Calculated properties

crystal & symmetry & system & functional & remark & theoretical band gap [eV] & measured \\
\hline
Si3Sn & P-4m2 & -1.6% biaxial strain in the (001) plane & GW (G0W0 from PBE) & - & 0.43 & - \\
WSSe & - & two-dimensional (2D) nanosheet & HSE & - & 2.44 & - \\
trigonal HfSnS4 & P3m1 & +2.25% shear strain between [1-100] and [11-20] & HSE06@PBE & - & 1.89 & - \\
monoclinic In2TeSe & Cm & - & PBE+D3(BJ) & doubtful: the gap is so narrow that the bands may be crossed or inverted & 0.07 & - \\
orthorhombic InGaPSb & Pmm2 & on the lattice of InGaAsSb & optB88-vdW & - & 0.00 & - \\
tetragonal Ti2CN & P4/mmm & +2% biaxial strain in the (001) plane & GGA-PBE & - & 0.00 & - \\
orthorhombic hafnium(IV) silicate & Cmmm & - & GW (G0W0 from PBEsol) & - & 3.76 & HfSiO4 (amorphous): band gap = 6.0 eV \\
tetragonal CaAg2GeO4 & I-42m & - & GGA-PBEsol & - & 0.34 & - \\
cubic gold dioxide & Fd-3m & - & GGA-PBEsol & - & 0.00 & - \\
orthorhombic Cd2Hg2ZnS5 & Imm2 & - & SCAN & - & 0.78 & - \\
rhombohedral barium titanium oxide & R3m & - & GGA-PBE & - & 2.56 & BaTiO3 (perovskite, P4mm): band gap = 3.3 eV (approximate) \\
monoclinic W3Mo5 & C2 & -2.4% biaxial strain in the (001) plane & r²SCAN & - & 0.00 & - \\
NaGaSi2O6 & C2/c & +2.25% uniaxial strain along [010] & HSE06@PBE & - & 5.84 & - \\
orthorhombic W6Ir5Pt & Pmm2 & at 2.5 GPa & revTPSS & - & 0.00 & - \\
trigonal Al3As2Sb & P3m1 & -0.75% uniaxial strain along [1-100] & r²SCAN & - & 0.78 & - \\
monoclinic Ge8SSe7 & Cm & - & rev-vdW-DF2 & - & 0.72 & - \\